{"formula": "monoclinic CrCsCuF6", "sg": "C2/c, no. 15", "xc": "PBE+U", "unit-cell parameter a [Å]": 10.24, "lattice parameter b [Å]": 10.76, "c [Å]": 7.225, "β (conventional cell) [degrees]": 132.7}
{"formula": "1T-platinum diselenide", "sg": "P-3m1, no. 164", "case": "-3% (0001) biaxial strain", "xc": "optB88-vdW", "remark": "doubtful: it relaxed to a cell whose proportions differ from the given one's by over 8%", "E(ε) − E(0) [meV/atom]": 17.63, "average in-plane normal stress (+ tensile, − compressive) [GPa]": -4.419}
{"formula": "SrMgF4", "sg": "Cmc21", "case": "-1% biaxial strain in the (001) plane", "xc": "PBE", "effective mass of electrons [mₑ]": 0.54}
{"formula": "hexagonal P2Re3S3", "sg": "P-62m, no. 189", "xc": "PBEsol", "E_f [eV per atom]": 0.01}
{"formula": "orthorhombic MgO2Zn", "sg": "Cmmm, no. 65", "xc": "PBE", "lowest optical phonon frequency at Γ (imaginary shown as negative) [cm⁻¹]": 71.78}
{"formula": "CsCl-type CaPd", "sg": "Pm-3m, no. 221", "xc": "PBEsol", "remark": "doubtful", "average Fermi velocity [10⁵ m/s]": 6.385}
{"formula": "monoclinic NbO8TaY2", "sg": "C2, no. 5", "xc": "r2SCAN", "mean atomic volume [Å³ per atom]": 12.3}
{"formula": "tetragonal CaCs2F4", "sg": "I4/mmm, no. 139", "xc": "PBEsol", "crystallographic density D_x [g/cm^3]": 4.311, "mean nearest-neighbour (NN) spacing [Å]": 2.434, "unit-cell parameter a [Å]": 4.473, "c [Å]": 14.71, "average Ca-site bond length (6 nearest neighbors) [Å]": 2.240}
{"formula": "tetragonal CaGaO6SrTa", "sg": "I-4, no. 82", "case": "+1.2% (001) biaxial strain", "xc": "r2SCAN", "remark": "doubtful", "effective mass of electrons [mₑ]": 1.92}
{"formula": "orthorhombic AlMo3Nb3Pt", "sg": "Pmm2, no. 25", "xc": "PBEsol", "unit-cell parameter a [Å]": 5.030, "lattice parameter b [Å]": 5.050, "c [Å]": 5.012, "crystallographic density D_x [g/cm^3]": 10.29, "mean nearest-neighbour (NN) spacing [Å]": 2.578, "shortest center-to-vertex distance in the Mo coordination polyhedron [Å]": 2.498}
{"formula": "cubic AgPb3", "sg": "Pm-3m, no. 221", "case": "at the lattice parameters of AgSb3", "xc": "PBE+D3", "calculated electronic band gap [eV]": 0.00}
{"formula": "PbTiO3", "sg": "Amm2", "case": "+1.5% biaxial strain in the (001) plane, other dimensions held", "xc": "PBE", "lowest optical phonon frequency at Γ (imaginary shown as negative) [cm⁻¹]": 41.11}